First-principles data

According to GGA-PBEsol, Pd3Ag2Al [C2/m, #12] has a density of states within about 0.4 eV of the Fermi level of 0.264 states/eV per atom.

At the HISS level, a Pb dopant on a Ti site in Ti2AlC MAX phase (1 of 16 replaced) shows a density of states within about 0.4 eV of the Fermi level of 0.259 states/eV per atom.

According to SG4, Rb2NbF6 [P-3m1, #164] has a density of states within about 0.4 eV of the Fermi level of 0.890 states/eV per atom.

According to OFR2, ordered Sn0.25Ge0.75 [R-3m, #166] has a density of states within about 0.4 eV of the Fermi level of 0.063 states/eV per atom.